Task: estimate the r2SCAN+D3(BJ) result for a two-dimensional structure of monoclinic S3SeSn2 [No. 8] (1 ML).
Answer: average distance from each atom to its closest neighbor 2.592 Å, thickness t measured between outermost atomic centres 3.075 Å, a 3.700 Å and lattice constant b 6.398 Å

Q: What does GGA-PBEsol give for the (100) surface of BaSrMg2Bi4 [I4mm] (6.9 Å film)?
A: The average distance from each atom to its closest neighbor is 3.098 Å, the geometric slab thickness excluding atomic radii is 5.094 Å and the shortest interatomic distance is 2.787 Å.

Task: estimate the r²SCAN result for the monoclinic Ag5Pd2(001) surface [No. 15] (film thickness 7.3 Å).
Answer: average distance from each atom to its closest neighbor 2.760 Å, geometric slab thickness excluding atomic radii 6.657 Å and shortest interatomic distance 2.727 Å

Q: What does r²SCAN give for the hexagonal C2GaZnZr4(11-20) surface [No. 187] (film thickness 4.9 Å)?
A: The average distance from each atom to its closest neighbor is 2.287 Å, the geometric slab thickness excluding atomic radii is 3.223 Å and the shortest interatomic distance is 2.142 Å.